First-principles data

r²SCAN+rVV10//rev-vdW-DF2 gives the reaction MoO2(acac)2* + O* → MoO2(acac)* + CH3C(O)2CHC(CH3)O* on Mo(110) (acac: acetylacetonate) (remark: the same calculation in rev-vdW-DF2 missed its lab check; the saddle has no imaginary mode on a rigid slab) a barrier height from the separately adsorbed reactants of 1.71 eV.